{"compound": "amorphous InGaZnO4 of low density (5.24 g/cm³)", "system": "Zn atom (bonded to 4 O; 2.69 Å from the defect) at interstitial H (charge +1; as a hydroxyl; nearest metals Ga at 2.4 Å, Zn at 2.7 Å, Zn at 2.9 Å, Zn at 2.9 Å and Ga at 3.1 Å)", "method": "HSE06 on r2SCAN geometries", "remark": "such values missed their lab check; a learned potential made the glass", "quadrupole coupling C_Q of ⁶⁷Zn [MHz]": 31.2}